Calculations on the Ge-Ge pair (Ge_{Y}–Ge_{Y}) in bixbyite yttria (charge +1, spin 1/2, on the Y site with 6 O at a mean 2.28 Å and the Y site with 6 O at a mean 2.28 Å, about C1 symmetry, nucleus: Y with 6 O at 2.22 to 2.48 Å, 3.69 Å from the atom with the most spin) with PBEsol on HSE06 geometries (remark: this charge is never the stable one; the isotropic part lacks core polarization) yield an isotropic part of the ⁸⁹Y hyperfine tensor of -9.01 MHz and an anisotropic ⁸⁹Y hyperfine parameter b (A∥ = a + 2b) of -0.82 MHz. Calculations on the Y-Y pair (Y_{Ti}–Y_{Ti}) in anatase titanium dioxide (charge -1, spin 1/2, about C1 symmetry, nucleus: Y with 6 O at 2.10 to 2.28 Å, part of the defect, 4.64 Å from the atom with the most spin) with HSE06 hybrid DFT (remark: the isotropic part lacks core polarization) yield an isotropic part of the ⁸⁹Y hyperfine tensor of 0.26 MHz and an anisotropic ⁸⁹Y hyperfine parameter b (A∥ = a + 2b) of -0.02 MHz.